Simulation summary

[DFT-LDA] Sc2Ru3Co (R-3m), +2% uniaxial strain along [0001]: cell volume per atom = 15 Å³ per atom
[DFT (PBEsol)] Co3PtNi2 (P3m1): cell volume per atom = 11 Å³ per atom
[r²SCAN+D3(BJ)] bcc Ar (Im-3m): cell volume per atom = 38 Å³ per atom
[DFT (PBEsol)] Sr3Ca3As4N2 (P-62m): cell volume per atom = 24 Å³ per atom